Simulation summary

1. α-cristobalite SiO$_2$(101) surface with 4.9 single silanol groups per nm², loss peak (mostly the O-H stretch of weakly hydrogen-bonded OH bonded to Si; the higher in wavenumber of 2 such) in the infrared difference spectrum (after less before, reacting groups only, field normal to the surface, 20 cm-1 line width) of the step O-H* + Hf(OMe)4 → O-Hf(OMe)3* + MeOH, 1.6 nm² cell: r²SCAN+rVV10 (remark: not checked against measurements; the product may have lower forms) infrared intensity lost (per cell, as that of one line of the same height) 12 km/mol
2. 1 ML Ge/Si(001)-2×1, otherwise clean, loss peak (mostly the antisymmetric Si-H stretch of SiH2 bonded to two Ge) in the infrared difference spectrum (after less before, reacting groups only, field normal to the surface, 20 cm-1 line width) of the step SiH2* → SiH* + H* (bridging neighbouring atoms of two dimers in one row (Ge and Ge)), 2.4 nm² cell: r²SCAN+rVV10 (remark: not checked against measurements; the product may have lower forms) infrared intensity lost (per cell, as that of one line of the same height) 36 km/mol